compound & system & functional & remark & Φ (with adsorbate) [eV] \\
\hline
bare cubic TaN(100), distorted & reacted Si2H6 (split into 2 × SiH3 (on Ta)), coverage 0.65 per nm² & r2SCAN on r2SCAN+rVV10 geometries & the thin slab distorts; the surface is metastable, as it has a lower form; other products may be lower & 3.70 \\
bare Ru(0001) & reacted SiH3(NMe2) (split into C2H6NSi (on Ru) and 3 × H (on Ru)), coverage 0.99 per nm² & r2SCAN on r2SCAN+rVV10 geometries & other products may be lower & 4.13 \\
bare Mo(110) surface & intact adsorbed HfCl4, areal coverage of 0.89 per square nanometer & r2SCAN on r2SCAN+rVV10 geometries & - & 4.25 \\
bare Cu(111) surface & intact adsorbed O2, areal coverage of 1.14 per square nanometer & r2SCAN on r2SCAN+rVV10 geometries & - & 5.27 \\
O-covered Ir(111) (0.25 ML, fcc sites, 2×2) & intact adsorbed H2S, areal coverage of 0.98 per square nanometer & r2SCAN on r2SCAN+rVV10 geometries & - & 5.02 \\
bare Rh(111) surface & reacted SiH3(NiPr2) (split into C6H14NSi (on Rh) and 3 × H (on Rh)), areal coverage of 1.01 per square nanometer & r2SCAN on r2SCAN+rVV10 geometries & other products may be lower & 4.15 \\
bare Al(111) surface & intact adsorbed acetylacetone (enol), areal coverage of 0.91 per square nanometer & r2SCAN on r2SCAN+rVV10 geometries & - & 3.71 \\
clean C54 TiSi2(001) surface & intact adsorbed RuO4, areal coverage of 0.64 per square nanometer & r2SCAN on r2SCAN+rVV10 geometries & the thin slab distorts; the surface is metastable, as it has a lower form; partly dissociated, with a bond stretched by over 18%; at best metastable, as a reacted form is lower; a bond of the surface opens & 4.46 \\
bare W(110) surface & intact adsorbed tricarbonyl(2,3-dimethylbutadiene)ruthenium, areal coverage of 0.88 per square nanometer & r2SCAN on r2SCAN+rVV10 geometries & at best metastable, as a reacted form is lower & 4.03 \\
clean (010)-oriented NiSi surface (Pnma convention, b shorter than a and c) & intact adsorbed AlCl3, areal coverage of 0.89 per square nanometer & r2SCAN on r2SCAN+rVV10 geometries & the thin slab distorts; the surface is metastable, as it has a lower form & 5.27 \\
clean RuAl(110) surface & reacted GeH4 (split into GeH2 (on Ru) and 2 × H (on Ru)), areal coverage of 1.00 per square nanometer & r2SCAN on r2SCAN+rVV10 geometries & other products may be lower & 4.90 \\
bare Co(0001) surface & adsorbed product of the step MoF6 → MoF5* + F*, areal coverage of 1.19 per square nanometer & r2SCAN on r2SCAN+rVV10 geometries & the product may have lower forms & 6.08 \\
bare CoSi2(111), ending in a Si-Co-Si trilayer & reacted SiHMe3 (split into C3H9Si (on Co) and H (on Co and Si)), coverage 0.91 per nm² & r2SCAN on r2SCAN+rVV10 geometries & other products may be lower & 4.89 \\